First-principles data

[LAK on r2SCAN geometries] amorphous In-Ga-Zn oxide (In:Ga:Zn = 1:1:4), O atom (bonded to 1 In, 1 Ga and 2 Zn; 3.71 Å from the defect) at an O vacancy with one H 3.0 Å away (charge -1; as H on metal; the missing O was bonded to 1 In and 2 Zn; the metals nearest to the vacant site are In at 1.5 Å, Zn at 1.7 Å, Zn at 2.6 Å, Ga at 3.1 Å and Zn at 3.1 Å) (remark: such values missed their lab check; a learned potential made the glass; metals trap two of the electrons, and in HSE06 such forms are almost never as stable as charge +1; the sign means little, as η is near 1): C_Q(¹⁷O) = -2.79 MHz
[HSE06 on r2SCAN geometries] amorphous oxide of Ga and Zn in the atomic ratio 2:1, O atom (bonded to 3 Ga and 1 Zn; 3.21 Å from the defect) at an O vacancy (charge 0; the missing O was bonded to 2 Ga and 1 Zn; nearest metals Zn at 1.3 Å, Ga at 1.6 Å, Ga at 2.8 Å, Ga at 3.2 Å and Ga at 3.5 Å) (remark: such values missed their lab check; a learned potential made the glass; includes a lasting rearrangement of the glass): C_Q(¹⁷O) = 2.66 MHz
[HSE06 on r2SCAN geometries] a-InGaZnO (In:Ga:Zn = 2:3:1), O atom (bonded to 2 In and 1 Ga; 3.34 Å from the defect) at interstitial H (charge -1; as H on metal; nearest metals Zn at 1.6 Å, Zn at 1.8 Å, In at 2.6 Å, Ga at 3.1 Å and Ga at 3.4 Å) (remark: such values missed their lab check; a learned potential made the glass; usually not the lowest form at this charge; includes a lasting rearrangement of the glass): C_Q(¹⁷O) = 6.07 MHz
[r2SCAN] a-InGaZnO (In:Ga:Zn = 3:1:1), O atom (bonded to 3 In; to 4 In without the defect; 2.45 Å from the defect) at interstitial H (charge +1; as a hydroxyl; nearest metals In at 2.6 Å, In at 2.6 Å, In at 2.6 Å, Ga at 2.7 Å and In at 2.8 Å) (remark: such values missed their lab check; a learned potential made the glass; includes a lasting rearrangement of the glass): C_Q(¹⁷O) = 4.16 MHz, η (EFG) = 0.35